DFT results

Formula & Symmetry & Method & Calculated band gap [eV] \\
\hline
SrPd$_{3}$O$_{6}$ & Cmmm & DFT-r2SCAN & 0.00 \\
CuMn$_{6}$O$_{13}$ & P$\bar{1}$ & r2SCAN+U & 0.65 \\